First-principles data

formula & system & theory & remark & result \\
\hline
pristine Ir(111) & band of the Hf-N stretch of N bonded to two C and Hf (mixed with the rock of CH3 bonded to N; one mode per cell) at the reacting site after the step Hf(NMe2)4 → Hf(NMe2)3* + NMe2*, cell covering 1.0 square nanometres & DFT (PBEsol) & the product may have lower forms & mean length of the stretching bonds 2.054 Å \\
pristine Cu(110) & band of the symmetric C-H stretch of CH3 bonded to Si (3 modes per cell) at the reacting site after the step SiMe3(NMe2) → SiMe3* + NMe2*, cell covering 1.1 square nanometres & r2SCAN+rVV10 & the product may have lower forms & mean length of the stretching bonds 1.097 Å; Cartesian force constant between the bond's two atoms (along the bond) 29.4 eV/Å² \\
Q³ α-cristobalite SiO2(101) surface (4.9 SiOH nm⁻²) & band of the symmetric N-C stretch of CH3 bonded to N (3 modes per cell) at the reacting site after the step Zr-O-H* + Hf(NMe2)4 → Zr-O-Hf(NMe2)3* + HNMe2 (earlier: ZrCl4 binds at O-H and loses Cl as HCl, then H2O replaces the grafted group's Cl with OH, releasing HCl (three times)), cell covering 1.6 square nanometres & rev-vdW-DF2 & the product may have lower forms & mean length of the stretching bonds 1.460 Å \\
β-Si3N4(10-10) with 4.5 NH2 and 4.5 NH per nm² & band of the free N-H stretch of hydrogen-bonded NH2 bonded to Hf and Si (one mode per cell) at the reacting site after the step N-H* + Hf(NMe2)4 → N-Hf(NMe2)3* + HNMe2, 1.3 nm² cell & r2SCAN+rVV10 & the product may have lower forms & mean length of the stretching bonds 1.019 Å; Cartesian force constant between the bond's two atoms (along the bond) 39.2 eV/Å² \\
hydroxylated α-Al2O3(0001), with 15.3 bridging OH per nm² & band of the O-H stretch of hydrogen-bonded OH bonded to two Al (one mode per cell) at the reacting site after the step Ru(dmbd)(CO)3 → Ru(dmbd)(CO)2* + CO (dmbd = 2,3-dimethylbutadiene), 1.4 nm² cell & rev-vdW-DF2 & the product may have lower forms & mean length of the stretching bonds 0.977 Å \\
pristine W(110) & band of the C-O stretch of O bonded to C and W (mixed with the antisymmetric deformation of CH3 bonded to C; the higher in wavenumber of 2 such; one mode per cell) at the reacting site after the step Ru(dmbd)(CO)3 → Ru(dmbd)(CO)2* + CO* (dmbd = 2,3-dimethylbutadiene), cell covering 1.1 square nanometres & DFT (PBEsol) & the product may have lower forms & mean length of the stretching bonds 1.263 Å \\
bare (110) surface of InP & band of the antisymmetric Mo-O stretch of O bonded to In and Mo (one mode per cell) at the reacting site after the step MoO2Cl2 → MoO2Cl* + Cl*, cell covering 1.5 square nanometres & r2SCAN+rVV10 & the product may have lower forms & mean length of the stretching bonds 1.722 Å; Cartesian force constant between the bond's two atoms (along the bond) 39.3 eV/Å² \\
Mo(110) covered by half a monolayer of O in 3-fold hollow sites with (2×1) periodicity & band of the O-H stretch of OH bonded to three Mo (one mode per cell) at the reacting site after the step H2O → OH* + H* (H2O dissociates at a bond to H), cell covering 1.1 square nanometres & DFT (PBEsol) & the product may have lower forms & mean length of the stretching bonds 0.979 Å \\